{"compound": "SiHCl3/PF3-covered δ-Ni2Si(100) (b < a < c, Ni-terminated, 2.9 PF3/nm²)", "system": "1.05 nm² surface supercell", "method": "r²SCAN+rVV10//rev-vdW-DF2", "remark": "the same calculation in rev-vdW-DF2 missed its lab check on clean surfaces; the layer rearranges into a higher form than its reference, and a lower one may exist; an adsorbed state may be short-lived; it may split as it lands", "adsorption energy E_ads (negative = bound) [eV]": -1.46, "coverage-induced change in adsorption energy from the clean surface (positive if weaker) [eV]": 0.35}
{"compound": "amorphous Ga-Zn-O with Ga:Zn = 5:1", "system": "Ga atom (bonded to 4 O; 3.91 Å from the defect) at interstitial H (charge -1; as H on metal; nearest metals Ga at 1.6 Å, Ga at 2.3 Å, Ga at 2.6 Å, Ga at 3.0 Å and Ga at 3.2 Å)", "method": "r²SCAN", "remark": "such values missed their lab check; a learned potential made the glass; usually not the lowest form at this charge", "NQCC C_Q for Ga-71 [MHz]": -20.4, "quadrupolar asymmetry parameter ηQ": 0.23}
{"compound": "the reaction SiH3CH3* → SiH2CH3* + H* on Si-terminated C54-TiSi2(111) precovered with 5.9 I per nm²", "system": "1.36 nm² cell", "method": "rev-vdW-DF2", "remark": "this method missed its lab check on clean surfaces' barriers; the surface itself rearranges; the layer has a lower arrangement that the search missed; the layer rearranges into a higher form than its reference, and a lower one may exist", "Ea of the reverse step, with the products adsorbed apart as the reference [eV]": 0.99}
{"compound": "alpha-quartz SiO2", "space_group": "P3221", "system": "Hf on Si's site next to S on O's site, charge -1, spin 1/2, about C1 symmetry, nucleus: O with 1 Si at 1.59 Å and 1 Hf at 1.94 Å, 1.94 Å from the atom with the most spin", "method": "HSE", "remark": "this charge is never the stable one", "¹⁷O A-tensor eigenvalue of smallest magnitude [MHz]": -8.06, "¹⁷O A-tensor eigenvalue of intermediate magnitude [MHz]": -8.81, "oxygen-17 hyperfine interaction tensor eigenvalue farthest from zero [MHz]": -12.5, "core-polarization contribution to the ¹⁷O isotropic hyperfine coupling constant [MHz]": 0.57}
{"compound": "Si–Ge bond oxidation in Si(GeH3)(SiH3)(OH)-GeH3 (SiGe model cluster) by aqueous HO2⁻", "system": "stepwise oxidative pathway, 1 M etchant, 3 added explicit waters", "method": "ωB97M-V/SMD//B3LYP-D4", "remark": "this method missed its lab check; the change with temperature is unreliable; ωB97M-V's barriers for Ge and SiGe are far above those from measured etch rates", "overall free-energy barrier ΔG‡ (80 °C, largest climb from the reactants or any earlier minimum) [kJ mol⁻¹]": 33.1, "lg(k/s⁻¹) per bond from Eyring theory at 80 °C and c(etchant) = 1 mol/L": 8.0}
{"compound": "N replacing O near the interface of an amorphous SiO2 layer on amorphous InGaZnO4", "system": "d = 3.0 Å from interface 1 into a-InGaZnO4, first shell 1 Ga / 1 In / 2 Zn", "method": "HSE", "remark": "one site in one model", "M_tot (spin) for charge state +2 [Bohr magnetons]": 1, "distance from the N atom to its nearest bonded neighbor, O, in the +2 charge state [Å]": 1.343, "IAO charge of the N atom, charge state +2 [e]": -0.28, "Hirshfeld spin population of the most spin-polarized atom, N, charge state +2 [Bohr magnetons]": 0.65}
{"compound": "β-Si3N4(0001) with OH and NH coverages of 6.0 and 6.0 nm⁻²", "system": "etch step (*N)2(*NH)Si(OH) + HF(g) + HF(g) → (*N)(*NH)SiF(OH) + *NH + HF(g) (HF breaking the Si-N back bond (to *N), with a second HF as the proton's relay), 1.50 nm² supercell", "method": "HSE06-D3(BJ)//r²SCAN+rVV10 with a ωB97M-V cluster correction", "remark": "not checked against measurements; the surface is metastable, as it has a lower form", "total adsorption energy of the two co-adsorbed reactants (negative for exothermic adsorption) [eV]": -1.07, "energy of reaction for infinitely separated reactants and products [eV]": -0.02, "reaction energy ΔEr (free reactants to adsorbed products, desorption excluded) [eV]": -0.55}
{"compound": "the aqueous cleavage of the Sn-O bond of Sn(CH3)(OH)2-OSn(OH)2CH3 (a cluster model of a tin-oxo resist) by HBr", "system": "3 further explicit waters, etchant at 1 mol/L, its parts already together, a path on which the metal first binds the new group", "method": "ωB97M-V/SMD//B3LYP-D4", "remark": "this method missed its lab check; includes the metal's uptake of water; the metal may hold too few waters; forms with a further bridge, which can be much lower, were left out", "ΔEel(separated reactants → reactant complex) [kJ mol⁻¹]": -114.7, "electronic energy change from the separated reactants to the first transition state (forming the Sn-Br bond) [kJ mol⁻¹]": -108.3, "electronic energy of TS2 (Sn-O bond cleavage) relative to the separated reactants [kJ mol⁻¹]": -111.2, "ΔE_elec of the product complex vs. separated reactants [kJ mol⁻¹]": -117.4}
{"compound": "one adsorbed N atom on an Hf(0001) substrate", "method": "transition-state theory on PBEsol", "remark": "the same calculation in r2SCAN+rVV10 missed its lab check on barriers", "hop frequency per pathway in the easiest direction at 25 °C [s⁻¹]": 0.00099, "hop frequency per pathway in the easiest direction at 100 °C [s⁻¹]": 1.8, "hop frequency per pathway in the easiest direction at 250 °C [s⁻¹]": 9900, "hop frequency per pathway in the easiest direction at 400 °C [s⁻¹]": 1.2e+06}
{"compound": "cubic diamond (C)", "system": "H_i–Mg_C, charge -1, Cs symmetry, local vibrational mode: the 2nd highest of 4, mostly of atoms other than the defect's H and Mg", "method": "RPBE at r²SCAN's lattice", "remark": "may depend on the cell's size and k-points", "harmonic frequency [1/cm]": 1393}
{"compound": "RuO4(ad) → RuO3(ad) + O(ad) on RuSi(110) (CsCl prototype, Ru/Si-terminated) with N(CH3)2 precoverage 4.1 nm⁻²", "system": "0.97 nm² surface supercell", "method": "harmonic transition-state theory on rev-vdW-DF2", "remark": "this method missed its lab check on clean surfaces' barriers; the surface itself rearranges; the layer rearranges into a higher form than its reference, and a lower one may exist; an adsorbed state may be short-lived; only an estimate, as no saddle converged; may be too fast, as any rise to the separated fragments isn't counted", "base-10 logarithm of the forward reaction rate constant in s⁻¹ at 200 °C": 1.9, "base-10 logarithm of the forward reaction rate constant in s⁻¹ at 300 °C": 3.9, "base-10 logarithm of the forward reaction rate constant in s⁻¹ at 400 °C": 5.3}
{"compound": "Ga2O3 (amorphous)", "system": "O atom (bonded to 3 Ga; 3.02 Å from the defect) at interstitial H (charge +1; as a hydroxyl; nearest metals Ga at 2.5 Å, Ga at 2.5 Å, Ga at 2.8 Å, Ga at 2.9 Å and Ga at 3.2 Å)", "method": "HSE06 on r²SCAN geometries", "remark": "such values missed their lab check; a learned potential made the glass; includes a lasting rearrangement of the glass", "C_Q(¹⁷O) [MHz]": 6.01}
{"compound": "a single Ta adatom on Ir(100)", "method": "r²SCAN+rVV10", "remark": "this method missed its lab check on metal adatoms", "ΔE_ads from the free atom (negative = exothermic) [eV]": -9.495}
{"compound": "HfSiO4", "space_group": "I4_1/amd", "system": "Cu_Hf center, charge +1, spin 2, about C1 symmetry, nucleus: O with 1 Si at 1.67 Å and 1 Hf at 2.15 Å, 2.94 Å from the atom with the most spin", "method": "r²SCAN on HSE06 geometries", "remark": "a lower, rearranged state exists", "¹⁷O quadrupole coupling constant [MHz]": -10.1, "spin density integrated over the atom's Voronoi cell [electrons]": 0.640}
{"compound": "bare Ru(0001)", "system": "surface Ru atom (bonded to 9 Ru, and to O and C of the adsorbate; level with the adsorbate-free surface's top heavy atom; one of 2 alike) beside the adsorbed product of the step W(CO)6 → W(CO)5* + CO*, coverage 0.99 per nm²", "method": "r²SCAN ΔSCF on r²SCAN+rVV10 geometries", "remark": "its lab check passed, but had no case like this; the product may have lower forms", "BE(Ru 3d5/2) relative to the Fermi edge with single-line experimental calibration [eV]": 279.86, "Ru 3d5/2 core-level shift with respect to the substrate line [eV]": -0.14, "initial-state term of ΔEB(Ru 3d5/2) relative to the substrate line [eV]": -0.10, "screening component of the substrate-referenced ruthenium 3d5/2 binding-energy shift [eV]": -0.04}
{"compound": "CaF2", "space_group": "Fm-3m", "system": "V_Ca center, N↑ − N↓ equivalent to 0 μB at q = 0 and 1 μB at q = -1", "method": "HSE", "remark": "a lower electronic state was found; such values missed their lab check", "ΔE_rel at q = 0, initial geometry q = -1 [eV]": 2.78, "ΔE_rel at q = -1, initial geometry q = 0 [eV]": 5.38}